First-principles data

Calculations on HfCoNiIn (F-43m) with r2SCAN yield an E_f of -0.38 eV per atom. With HSE06, we obtain for MgCd₂Cl₆ (No. 12) a computed direct gap Eg^dir of 5.33 eV and a computed Eg (with SOC) of 5.20 eV.